Computed values

Within r2SCAN+rVV10//rev-vdW-DF2, the reaction Nb(N(CH3)2)* → Nb(CH3NCH2)* + H* on Si-terminated NbSi2(10-12) (remark: this method puts whole depositions too far uphill) is found to have a reaction energy with each species adsorbed separately of 0.16 eV.
Within ωB97M-V//r2SCAN+rVV10, the reaction O-H* + SiH2I2 → O-SiH2I* + HI on amorphous SiO2 with 4.1 OH/nm² (cell footprint 1.45 nm²) (remark: not checked against measurements; one patch of a glass that a learned potential made; the slab has a lower form) is found to have an energy of the adsorbed products relative to the separated reactants of -0.66 eV, a ΔE, separated reactants → separated products of -0.48 eV and a by-product desorption energy of 0.18 eV.
the dissociation step *CH2C → *CH2 + *C on the (0001) facet of Ru was studied in r2SCAN+rVV10//rev-vdW-DF2 (remark: not checked against measurements), where its reaction energy with each species adsorbed separately equals 0.07 eV.
The reaction MoO2Cl2 → MoO2Cl* + Cl* at a full inhibitor layer of acetylacetone (enol) (bound by Hacac → C5H7O2* + H*; 2.6 per nm²) on bare C54-phase TiSi2(001) (cell footprint 1.57 nm²) was studied in rev-vdW-DF2//r2SCAN+rVV10 (remark: not checked against measurements; other bonds change too; the inhibitors move aside, over an unknown barrier; the slab has a lower form), where its energy of the adsorbed products relative to the separated reactants equals -1.59 eV.
hydrogen loss from adsorbed CH2CH (CH2CH* → CH2C* + H*) on the Mo/Si-terminated (110) slab of tetragonal MoSi2 was studied in optB88-vdW//rev-vdW-DF2 (remark: not checked against measurements), where its reaction energy with each species adsorbed separately equals -0.29 eV.
the reaction cyclo[C(C)CHCHCHCH]* + O* → cyclo[C(C)CCHCHCH]* + OH* on Rh(111) was studied in rev-vdW-DF2 (remark: not checked against measurements), where its reaction energy with each species adsorbed separately equals 0.89 eV.
the reaction AlCpI2* → AlI2* + (Cp)* on Al-terminated Al3Ta(110) was studied in optB88-vdW//rev-vdW-DF2 (remark: this method puts whole depositions too far uphill), where its reaction energy with each species adsorbed separately equals 0.27 eV.
Within RPBE//rev-vdW-DF2, scission of surface-bound SiH2OH into surface-bound SiH2 and OH on Mo(110) (remark: not checked against measurements) is found to have a reaction energy with each species adsorbed separately of -0.11 eV.
The reaction PH2* → PH* + H* (decomposition of an adsorbed fragment; the group's H moves to a surface Si atom that is two bonds from its site, and its P atom bonds to a surface Si atom that is two bonds from its site) at the two atoms of one dimer (Si-PH2 and Si-H) on otherwise clean Si(001)-2×1 (2.36 nm² cell) was studied in HSE06-D3(BJ)//r2SCAN+rVV10 (remark: not checked against measurements; a bare dimer is flat rather than buckled in some state; its electronic state is in doubt), where its reaction energy equals -0.23 eV.
Within r2SCAN+rVV10, the reaction SiH2* → SiH* + H* (decomposition of an adsorbed fragment; the group's H moves to a surface Si atom that is two bonds from its site) bridging the two atoms of one dimer (Si and Si) on otherwise clean Si(001)-2×1, with one Ge atom just under the site (2.36 nm² cell) (remark: not checked against measurements; the path was followed in a higher electronic state) is found to have a reaction energy of 0.06 eV.
the reaction Al(C2H5)* + H* → Al* + C2H6* on Al-terminated γ-TiAl(110) was studied in rev-vdW-DF2 (remark: this method puts whole depositions too far uphill), where its reaction energy with each species adsorbed separately equals 0.89 eV.
splitting of chemisorbed SiClF3 into adsorbed SiF3 and a chlorine adatom on Si-terminated Mo5Si3(110) was studied in rev-vdW-DF2 (remark: not checked against measurements), where its reaction energy with each species adsorbed separately equals -1.39 eV.
Within r2SCAN+rVV10, the reaction Ru(acac)2(CO)2 → Ru(acac)(CO)2* + acac* (Ru(acac)2(CO)2 = bis(acetylacetonato)dicarbonylruthenium) on clean W(110) surface (cell footprint 1.48 nm²) (remark: not checked against measurements) is found to have an energy of the adsorbed products relative to the separated reactants of -6.06 eV.
surface decomposition of SiBr2I* to SiBr2* + I* on the Si termination of tetragonal-phase WSi2(112) was studied in RPBE//rev-vdW-DF2 (remark: not checked against measurements), where its reaction energy with each species adsorbed separately equals -0.37 eV.
The reaction GeH2(g) → GeH2* (addition to dangling bonds; the Ge atom bridges the two sites) at the two atoms of one dimer (bare Ge and bare Ge) on 2×1 reconstruction of the clean Ge(001) surface (cell cross-section 2.56 nm² parallel to the surface) was studied in r2SCAN+rVV10 (remark: not checked against measurements), where its overall reaction energy, from the separated reactants to the product equals -2.58 eV.
Within r2SCAN+rVV10//rev-vdW-DF2, the reaction Al(C2H5)I2* → AlI2* + C2H5* on Al/Sc-terminated Al3Sc(111) (remark: this method puts whole depositions too far uphill) is found to have a reaction energy with each species adsorbed separately of 0.42 eV.
the reaction cyclo[CH2CH2CH2CH2CH]* → cyclo[CH2CH2CH2CHCH]* + H* on Si-terminated Mo3Si(110) was studied in rev-vdW-DF2 (remark: not checked against measurements), where its reaction energy with each species adsorbed separately equals 0.67 eV.
Within rev-vdW-DF2//r2SCAN+rVV10, the reaction O-H* + O-SiH2(NEt2)* → (O)2SiH2* + HNEt2 (later ligand exchange; following O-H* + SiH2(NEt2)2 → O-SiH2(NEt2)* + HNEt2; the grafted Si is bonded to one O of the surface) on amorphous InGaZnO4 with 6.9 OH per nm² (1.16 nm² cell) (remark: not checked against measurements; one patch of a glass that a learned potential made) is found to have an energy of reaction to the separated products, best of the sites examined of 0.20 eV.
the reaction SiHCH3* → SiCH3* + H* on Si-terminated TiSi(210) (axes b < c < a) was studied in rev-vdW-DF2 (remark: not checked against measurements), where its reaction energy with each species adsorbed separately equals 0.36 eV.
Within RPBE//rev-vdW-DF2, the elementary step CH3CC* → CH2CC* + H* on the N-terminated (10-11) surface of ε-phase TaN (remark: not checked against measurements) is found to have a reaction energy with each species adsorbed separately of -0.75 eV.
Within rev-vdW-DF2, the splitting of adsorbed H2 into 2 adsorbed hydrogen atoms on the iridium (111) surface carrying 1.9 CH2CHCH2 species per square nanometer (1.03 nm² of surface per periodic cell) (remark: not checked against measurements) is found to have a reaction energy with each species adsorbed separately of -0.80 eV.
Within RPBE//rev-vdW-DF2, cyclo[CH(SiI)CHCHCHCH]* → (Cp)* + SiI* on RhSi(011) (Si termination, structure type MnP, b < a < c) (remark: not checked against measurements) is found to have a reaction energy with each species adsorbed separately of 0.02 eV.
The reaction EtOH → OEt* + H* (by O-H scission, with the H going to the surface's N; EtOH = ethanol) on bare TiN(100) (1.16 nm² cell) was studied in RPBE//r2SCAN+rVV10 (remark: not checked against measurements), where its energy of the adsorbed products relative to the separated reactants equals 0.14 eV.
Within RPBE//rev-vdW-DF2, the reaction AlCl* + H* → Al* + HCl* on Cu(111) (remark: this method puts whole depositions too far uphill) is found to have a reaction energy with each species adsorbed separately of 2.06 eV.
scission of surface-bound Al(CH2CHCH2)(CH3)2 into surface-bound Al(CH2CHCH2)(CH3) and CH3 on the Al/Co termination of CoAl(110) was studied in r2SCAN+rVV10//rev-vdW-DF2 (remark: this method puts whole depositions too far uphill; a bond is so stretched that an adsorbate may be little more than its pieces; the slab's lower magnetic state isn't used), where its reaction energy with each species adsorbed separately equals -0.71 eV.
the reaction CHNC(CH3)NC* → CNC(CH3)NC* + H* on Co(0001) was studied in RPBE//rev-vdW-DF2 (remark: not checked against measurements), where its reaction energy with each species adsorbed separately equals -0.70 eV.
Within rev-vdW-DF2, scission of surface-bound Al(CH3)ClF into surface-bound AlClF and CH3 on the Al/Ir termination of IrAl(110) (remark: this method puts whole depositions too far uphill) is found to have a reaction energy with each species adsorbed separately of -0.13 eV.
The reaction Si-O + H2 → Si-H + H-O of one molecule with one Si-O bond in Si36F8O68 model of FSG (SiOF) containing 7 atom % F (site selected as typical, Si–O distance 1.62 Å, first shell of 4 O for the attacked Si and 2 Si for the leaving O, Si–O–Si = 142°) was studied in r2SCAN+rVV10 (remark: this method missed its lab check on reaction energies; the glass is a bond-switching model), where its E(product) − E(empty glass) − E(free molecule) equals 1.16 eV.
Within optB88-vdW//r2SCAN+rVV10, the reaction O-H* + SiMe3Cl → O-SiMe3* + HCl (SiMe3Cl = chlorotrimethylsilane) on amorphous HfO2 with 6.7 OH/nm² (cell footprint 1.19 nm²) (remark: not checked against measurements; one patch of a glass that a learned potential made) is found to have a ΔE, separated reactants → separated products of -0.25 eV.
Within rev-vdW-DF2 on r2SCAN+rVV10 geometries, the reaction Si-CH3 + HF → Si-F + CH4 of one molecule with one Si-CH3 bond in low-k organosilicate glass (SiCOH) with a 2:3 CH3:Si ratio (Si27C18O45H54 supercell) (attack at the Si of one SiO3C1 unit, 1.83 Å bond picked for low saddle-point energy, leaving C attached to 3 H and 1 Si at 109°, 110° and 113° to this bond) (remark: the same calculation in r2SCAN+rVV10 missed its lab check on reaction energies; the glass is a bond-switching model) is found to have a reaction energy (relative to the gas-phase molecule and pristine glass, by-product in the gas phase, negative if exothermic) of -1.43 eV.
Within rev-vdW-DF2, the reaction SiH2N(C(CH3)(NCH3))(CH3)* → Me-amd* + SiH2* on Ru/Si-terminated CsCl-type RuSi(110) (Me-amd: N,N'-dimethylacetamidinate) (remark: not checked against measurements) is found to have a reaction energy with each species adsorbed separately of 0.30 eV.
the reaction SiCl3N(CH3)2* → N(CH3)2* + SiCl3* on Si-terminated NiSi2(111) was studied in optB88-vdW//rev-vdW-DF2 (remark: not checked against measurements), where its reaction energy with each species adsorbed separately equals -0.73 eV.